freestanding HfO2 membrane with (201) faces and 8 cation layers, derived from the antipolar orthorhombic Pbca polymorph, bare slab, Miller indices for a 10.0 × 5.2 × 5.0 Å cell by r2SCAN+rVV10 (remark: the same calculation in HSE06 missed its lab check; the k-mesh can miss a band edge) -> IP (bulk VBM, average of both sides) 6.53 eV
unsupported (100) nanosheet comprising 8 cationic layers of t-ZrO2 (P42/nmc), hkl in the 3.6 × 3.6 × 5.2 Å cell setting, 1 HF/37 Å² adsorbed on each face by one-shot HSE06 on r2SCAN+rVV10 orbitals and geometries (remark: this method missed its lab check; sensitive to the arrangement of H; the k-mesh can miss a band edge) -> IP (bulk VBM, average of both sides) 8.40 eV
a free-standing (100) film of 5 cation layers cut from antipolar orthorhombic (Pbca) Hf0.5Zr0.5O2, indexed on a 10.0 × 5.2 × 5.1 Å cell, Hf and Zr in alternate planes, bare by r2SCAN+rVV10 (remark: the same calculation in HSE06 missed its lab check; the k-mesh can miss a band edge) -> bulk-referenced ionization potential on the side with the higher vacuum level 8.11 eV, ionisation potential from the bulk valence band maximum at the lower-vacuum-level face 7.82 eV